bare (0001) face of ruthenium, reaction [CH3O3S]* + Ru(tmm)(CO)3 → [CH3O3S]Ru(tmm)(CO)2* + CO (Ru(tmm)(CO)3 = tricarbonyl(trimethylenemethane)ruthenium) at a full inhibitor layer of methanesulfonic acid (bound by MeSO3H → CH3SO3* + ½ H2; 5.7 per nm²), less one molecule per cell,, 1.57 nm² supercell by optB88-vdW//r²SCAN+rVV10 (remark: not checked against measurements) → energy of the transition state with respect to the separated reactants 0.59 eV, surface reaction barrier starting from the adsorbed state 1.38 eV, ΔE$_{rxn}$ (separated reactants → adsorbed products) 0.05 eV, ΔE$_{rxn}$ (separated reactants → separated products) 0.51 eV
methylated amorphous SiO2 (a model of SiOCH), with 2.8 Si-CH3 and 1.4 OH per nm², reaction O-H* + Ru(cymene)(chd) → O-Ru(cymene)(chd·H)* (Ru(cymene)(chd) = (1,3-cyclohexadiene)(p-cymene)ruthenium) at a full inhibitor layer of (dimethylamino)trimethylsilane (bound by SiMe3(NMe2) + H* → SiC3H9* + C2H7N; 0.7 per nm²), 1.45 nm² cell by r²SCAN+rVV10 (remark: not checked against measurements; from a constrained structure, not a true saddle; one patch of a glass that a learned potential made; the slab may have a lower form) → energy of the transition state with respect to the separated reactants 0.86 eV, surface reaction barrier starting from the adsorbed state 1.67 eV, shift of the transition-state energy by the inhibitor, inhibited less uninhibited surface, each at its best site 0.86 eV